How well do first-principles methods describe CrIr3 (Pm-3m)?

Lattice constant a
- calculated, DFT (PBE): 3.815 Å
- calculated, DFT (PBEsol): 3.777 Å
- calculated, r2SCAN meta-GGA: 3.806 Å
- measured: 3.801 Å (α', ordered Cu3Au type)